DFT results

Crystal, Symmetry, System, Method, Calculated band gap [eV]
Al₃GaMg₂O₈, R3m, -, HSE06, 5.5
Ga₂Nb₂Hf, P4/mbm, "(100) face, 17.5 Å thick film", HSE06, 0.0